First-principles data

| Formula | Case | Theory | Remark | Be 1s core-level shift (CLS) referenced to the ideal bulk crystal [eV] |
|---|---|---|---|---|
| wurtzite BeO | Li_Be–H_i center, charge 0, atom: Be with 4 O at 1.62 to 1.72 Å and 1 Li at 2.16 Å, 2.2 Å from the defect | HSE06 ΔSCF on r2SCAN geometries | such values missed their lab check, which had only other elements | -0.11 |